At the r²SCAN level, a dilute Co solute in inverse perovskite InNTi3 (remark: it replaces In; with a chemical potential of -0.47 eV for the replaced atom) shows a heat of solution with respect to the pure elemental solute of -0.05 eV. According to HSE, the (100) surface of Ca2TiO4 (space group I4/mmm) (ending in Ca2TiO4 over Ca2TiO4, from the bulk band edges) has an ionization potential of 5.69 eV.